First-principles data

Q: What does r2SCAN molecular dynamics give for the recoil ejection of SiH2 from the surface of Si0.5Ge0.5(100)-(2×1), with one H on each dimer atom, then modified (added HCl: 1.6 per nm²) (kick along the outward normal to the group SiH2 as a whole, which has 1 Si-Si and 1 Si-Ge bonds to the surface and whose Si lies 1.87 Å below the highest atom, 1.22 nm² cell at 0 K) (remark: not checked against measurements)?
A: The est. post-escape outward K.E. of SiH2 (recoil energy 5.673 eV) is 0.09 eV and the est. post-escape outward K.E. of SiH2 (recoil energy 7.178 eV) is 1.87 eV.